Computed values

HSE06+D3(BJ) gives wurtzite MgSe a calculated band gap of 3.66 eV. In experiments on MgSe (zincblende, F-43m), the band gap is 4.0 eV. GGA-PBE predicts that the (010) face of TaNbO5 in P21/m (9.6 Å film) has a calculated band gap of 2.12 eV.